Computed values

With r²SCAN, we obtain for a (001)-oriented BeSi5C4N2 surface (space group P-4m2) an ionization potential of 4.6 eV.